Computed values

strontium titanium iodide (SrTiI2) (P-3m1)
functional: LDA
density of states within about 0.2 eV of the Fermi energy: 0.853 states/eV per atom
mean Fermi velocity ⟨vF⟩: 2.230 10⁵ m/s

1T-TaS2
functional: PBE+D3(BJ)
density of states within about 0.2 eV of the Fermi energy: 0.474 states/eV per atom
mean Fermi velocity ⟨vF⟩: 5.484 10⁵ m/s
arithmetic mean of the Voigt and Reuss shear moduli: 40.10 GPa
polycrystalline Young's modulus (Hill): 95.33 GPa
second-order elastic constant C11: 182.3 GPa
second-order elastic constant C12: 30.05 GPa

Ru-Ta compound RuTa4 (I4/mmm), external pressure of 3 GPa
functional: PBEsol
density of states within about 0.2 eV of the Fermi energy: 0.576 states/eV per atom

molybdenum vanadium sulfide (MoVS4) (P-6m2)
functional: r2SCAN
density of states within about 0.2 eV of the Fermi energy: 0.129 states/eV per atom
spin polarization near the Fermi level: -53.60 %
largest single-site spin moment (m_max): 0.974 Bohr magnetons